## orthorhombic FeCo2Ni (Pmm2, No. 25)
MACE-MPA-0 (machine-learned potential) results
VRH shear modulus G: 70.59 GPa
Young's modulus (Voigt–Reuss–Hill average): 186.8 GPa
ν_H: 0.323
aggregate compressional wave velocity V_P: 5.597 km s⁻¹
transverse wave speed c_T in a polycrystalline solid: 2.862 km s⁻¹
elastic-constant Debye temperature T_D: 426.7 K

## orthorhombic SnSiO4 (Cmmm, No. 65)
LDA results
lowest optical phonon frequency at Γ (imaginary shown as negative): 134.5 cm^-1
one-third of the trace of the high-frequency dielectric tensor: 3.978
long-wavelength refractive index n_∞ averaged over polarisation directions: 1.995

## cubic PbZrO3 (Pm-3m, No. 221), at the lattice parameters of PbTiO3
PBEsol results
effective mass of electrons: 0.24 m_0

## trigonal In2PAs (P3m1, No. 156), uniaxially strained by -1% along [0001]
mBJ results
theoretical smallest valence-to-conduction band gap at the same k-point: 1.122 eV

## monoclinic HfTaSe4 (P2/m, No. 10), (100) in-plane biaxial strain of +2.4%, no out-of-plane cell relaxation
PBE results
DOS within ~0.2 eV of E_F: 0.381 states/eV per atom

## La2Ti2O7 (Cmc21), +1.5% shear strain between [001] and [100]
PBE results
average distance from each atom to its closest neighbor: 1.980 Å
shortest O–X distance (X in the first shell): 1.777 Å
maximum first-shell bond length around oxygen: 2.008 Å

## orthorhombic Zn4S3Se (Cmmm, No. 65)
PBE results
average volume per atom: 17 Å³ per atom

## orthorhombic Ni3Ag3Sn2 (Amm2, No. 38)
PBEsol results
lattice parameter a: 4.440 Å
unit-cell parameter b: 5.621 Å
c-axis lattice parameter: 9.801 Å
crystallographic density D_x: 10.01 g/cm^3
average distance from each atom to its closest neighbor: 2.659 Å
shortest Ni–X distance (X in the first shell): 2.595 Å

## trigonal Li2SnN2 (P-3m1, No. 164)
PET-OMat-S (machine-learned potential) results
average volume per atom: 10 Å³ per atom

## rhombohedral TiNiSi4 (R-3m, No. 166), ε = +1% along [11-20], all other strain components zero
PBEsol results
DOS within ~0.2 eV of E_F: 0.348 states/eV per atom
strain energy: 1.040 meV atom⁻¹
longitudinal stress in uniaxial tension (+) or compression (−): 2.243 GPa

## Cs2In2Mn2O7 (P-31m)
PBE+U results
max. atomic spin moment m_s: 4.090 μB

## B20 MnSi
LDA results
formation energy from the elements: -0.6 eV atom⁻¹
experiment: formation enthalpy = -58.8 kJ/mol, or -0.305 eV/atom (298 K)